dicesium uranyl tetrachloride [C2/m], +4.5% biaxial (010) strain at constant perpendicular cell length / hybrid DFT (HSE06) / calculated energy band gap: 4.26 eV
HfSe5Te3W3 [P3m1] / TM / calculated energy band gap: 0.00 eV